CrRh<sub>3</sub>Ga<sub>2</sub> in P-3m1 by r²SCAN -> principal component of the electric field gradient at the chromium site 0.48 ×10²¹ V/m², η of the EFG at Cr 0.44, modulus of the chromium nuclear quadrupole coupling e²Qq/h 1.76 MHz, highest-frequency Cr NQR line 0.906 MHz, principal component of the electric field gradient at the gallium site 0.61 ×10²¹ V/m², η of the EFG at Ga 0.64
CsBaB3O6 in P321 by r²SCAN -> average volume per atom 15.5 Å³ per atom
Zr4SnSiC2 in P-6m2 by r²SCAN -> ρλ figure of merit along the worst transport axis 47.6 ×10⁻¹⁶ Ω m²
Mg<sub>3</sub>Pd<sub>4</sub>Ga in I4/mmm by r²SCAN -> ρλ figure of merit along the worst transport axis 9.99 ×10⁻¹⁶ Ω m²